{"formula": "Br-substituted hydroxylated MgO(111) (13.1 bridging OH/nm² before substitution, 9.8 OH/nm² replaced)", "case": "surface unit cell of 0.92 nm²", "xc": "r²SCAN+rVV10", "remark": "a rebuilt layer, which a real surface needn't reach", "mean net atomic charge (Bader) of added Br with 3 Mg neighbours [e]": -0.84, "average Br–Mg distance for added Br with 3 bonded Mg neighbours [Å]": 2.654}
{"formula": "fluorinated m-ZrO2(001) (7.5 bridging F nm⁻²) after exchange of 3.7 O nm⁻² for 2 F apiece", "case": "surface unit cell of 1.07 nm²", "xc": "r²SCAN+rVV10", "mean net atomic charge (Bader) of added F with 1 Zr neighbours [e]": -0.66, "average F–Zr distance for added F with 1 bonded Zr neighbours [Å]": 1.890}
{"formula": "rearranged F-containing amorphous Al2O3 after adsorption of 7.2 HF/nm²", "case": "surface unit cell of 1.11 nm²", "xc": "r²SCAN+rVV10", "remark": "a rebuilt layer, which a real surface needn't reach; one patch of a glass that a learned potential made", "mean net atomic charge (Bader) of added F with 2 Al neighbours [e]": -0.90, "average F–Al distance for added F with 2 bonded Al neighbours [Å]": 1.830}
{"formula": "reconstructed (101) surface of α-cristobalite SiO2 with NH2, with 2.5 HF per nm² adsorbed", "case": "surface unit cell of 1.63 nm²", "xc": "r²SCAN+rVV10", "remark": "the surface is metastable, as it has a lower form", "mean net atomic charge (Bader) of added F with 1 Si neighbours [e]": -0.87, "average F–Si distance for added F with 1 bonded Si neighbours [Å]": 1.582}
{"formula": "hydroxylated tetragonal SrTiO3(001) surface with SrO termination in reconstructed form, carrying OH that bridge two Sr and lattice OH, after 3.3 HF per nm² have adsorbed", "case": "surface unit cell of 1.21 nm²", "xc": "r²SCAN+rVV10", "mean net atomic charge (Bader) of added F with 2 Sr neighbours [e]": -0.85, "average F–Sr distance for added F with 2 bonded Sr neighbours [Å]": 2.550}
{"formula": "initially bare hexagonal La2O3(0001), after adsorbing 5.8 HCl per nm²", "case": "1.20 nm² cell", "xc": "r²SCAN+rVV10", "remark": "a rebuilt layer, which a real surface needn't reach", "mean net atomic charge (Bader) of added Cl with 3 La neighbours [e]": -0.75, "average Cl–La distance for added Cl with 3 bonded La neighbours [Å]": 2.975}
{"formula": "diamond(111), with one H on each top C atom, after replacing 4.6 H per nm² by Cl", "case": "surface unit cell of 0.88 nm²", "xc": "r²SCAN+rVV10", "mean net atomic charge (Bader) of added Cl with 1 C neighbours [e]": -0.31, "average Cl–C distance for added Cl with 1 bonded C neighbours [Å]": 1.853}
{"formula": "initially bare Ag(111), after adsorbing 3.5 F per nm²", "case": "0.86 nm² cell", "xc": "r²SCAN+rVV10", "average net charge from Bader analysis per added F atom in the fcc hollow position, coordinated by 3 Ag [e]": -0.71, "mean F–Ag bond distance for F adsorbed in an fcc hollow and coordinated to 3 Ag [Å]": 2.284}